HSE06@PBE gives tetragonal ordered Ge0.5Si0.5C [I-42d] a computed band gap of 2.39 eV.